DFT results

[SCAN] C₂GePbY₆ (#225) (remark: doubtful: it includes the strain energy of another functional's geometry): formation energy = -0.74 eV/atom
[MACE-MPA-0+D3(BJ) (machine-learned potential)] Sc2SbAsO6 (Pm): E_mix (ref. ScAsO₃ and ScSbO₃, both R3m) = 5.459 meV/atom
[HISS] Ti₅WZn₂(100) surface (#139), 6.8 Å thick layer (remark: doubtful: it includes the strain energy of another functional's geometry): surface energy = 2.34 J m⁻²
[DFT (LDA)] thortveitite-type As₂Mn₂O₇(110) surface, 10.4 Å thick layer (remark: not the ground state): maximum site-projected spin moment = 4.750 μ_B
[DFT (r2SCAN)] GeMo₃Si₅(010) surface (#44), 9.6 Å thick layer: work function Φ = 4.73 eV
[hybrid DFT (HSE06)] cubic CdO₂ (#205), F atom occupying an O lattice site, site fraction 1/16: calculated width of the largest electronic gap close to EF = 3.062 eV, calculated gap between the highest occupied and lowest unoccupied levels = 0.000 eV
[MACE-MPA-0 (machine-learned potential)] AgAlGaNaO₄ (#82) (remark: doubtful: the cell and its end members may not have kept one structure): E_mix (ref. Ag₂GaAlO₄ and Na₂GaAlO₄, both I4̄) = 0.701 meV/atom
[HSE06+D3] BrClZr (#11): calculated direct band gap = 0.917 eV, hole effective mass mh* harmonically averaged over directions = 0.916 m0
[TM] δ-Al3Ni2 (P-3m1), Cu substituting for Al (6-fold site), 1 in 18: density of states within about 0.4 eV of the Fermi energy = 0.346 states/eV per atom
[hybrid DFT (HSE06)] MgZn7S7Te (P1), Bi substituting for Zn (site 3 of 7), 1 in 14: calculated width of the largest electronic gap close to EF = 1.506 eV, calculated gap between the highest occupied and lowest unoccupied levels = 0.000 eV
[DFT (PBEsol)] AlAuSr₂(112̄0) surface (#160), 6.7 Å thick layer: density of states within about 0.2 eV of the Fermi energy = 0.867 states/eV per atom
[optPBE-vdW] HfZr3O (R-3m): density of states within about 0.4 eV of the Fermi energy = 0.855 states/eV per atom
[r2SCAN+rVV10] Ga₂In₄Se₃Te₃ (#156), neutral Se vacancy defect (site 3 of 3), 36 atoms per supercell, pure elements as reference: energy of formation = 2.84 eV
[r2SCAN+D3(BJ)-ATM+SOC] Mg2Y (I41/amd), (001) surface, 6.9 Å film: work function Φ = 2.86 eV
[hybrid DFT (HSE06)] CoMn(100) surface (#51), 11.6 Å thick layer: work function Φ = 5.11 eV
[DFT (r2SCAN)] Heusler InNi₂U, Hf atom occupying a U lattice site, site fraction 1/8: density of states within about 0.4 eV of the Fermi energy = 1.373 states/eV per atom